Simulation summary

[DFT-r2SCAN] triclinic La2GeO7C [P-1, no. 2]: mean on-site force constant Φ_ii of La = 185 N/m, mean on-site force constant Φ_ii of Ge = 586 N/m, mean on-site force constant Φ_ii of C = 870 N/m, mean on-site force constant Φ_ii of O = 285 N/m
[r2SCAN+U] monoclinic Mg2MnP2O8 [P21/c, no. 14]: mean on-site force constant Φ_ii of Mg = 192 N/m, mean on-site force constant Φ_ii of Mn = 140 N/m, mean on-site force constant Φ_ii of P = 1039 N/m, mean on-site force constant Φ_ii of O = 350 N/m
[DFT-r2SCAN] tetragonal CaCo2P2 (calcium cobalt phosphide) [I4/mmm, no. 139]: mean on-site force constant Φ_ii of Ca = 106 N/m, mean on-site force constant Φ_ii of Co = 181 N/m, mean on-site force constant Φ_ii of P = 189 N/m
[DFT-r2SCAN] triclinic La2SiO7C [P-1, no. 2]: mean on-site force constant Φ_ii of La = 192 N/m, mean on-site force constant Φ_ii of Si = 707 N/m, mean on-site force constant Φ_ii of C = 885 N/m, mean on-site force constant Φ_ii of O = 311 N/m
[DFT-r2SCAN] orthorhombic intermetallic Li3AlBi2 [Ibam, no. 72]: mean on-site force constant Φ_ii of Li = 24 N/m, mean on-site force constant Φ_ii of Al = 92 N/m, mean on-site force constant Φ_ii of Bi = 80 N/m
[r2SCAN+rVV10] trigonal AgC2N3 [P3121, no. 152]: mean on-site force constant Φ_ii of Ag = 112 N/m, mean on-site force constant Φ_ii of C = 945 N/m, mean on-site force constant Φ_ii of N = 645 N/m
[r2SCAN+U+rVV10] hexagonal MoBr3 (molybdenum bromide) [P63/mcm, no. 193]: mean on-site force constant Φ_ii of Mo = 209 N/m, mean on-site force constant Φ_ii of Br = 88 N/m
[DFT-r2SCAN] rhombohedral alite (Ca3SiO5): mean on-site force constant Φ_ii of Ca = 140 N/m, mean on-site force constant Φ_ii of Si = 735 N/m, mean on-site force constant Φ_ii of O = 238 N/m